DFT results

Q: What does HSE06 hybrid DFT give for the beryllium–vacancy complex (BeGa–VGa) in α-GaN (charge -2, spin 1, about C1 symmetry, nucleus: Ga with 4 N at 1.92 to 1.99 Å, 3.74 Å from the atom with the most spin) (remark: the isotropic part lacks core polarization)?
A: The principal value of A(⁶⁹Ga) closest to zero is -47.9 MHz, the intermediate-magnitude principal value of the ⁶⁹Ga hyperfine tensor is -48.9 MHz and the gallium-69 hyperfine parameter along the principal axis of strongest coupling is -49.4 MHz.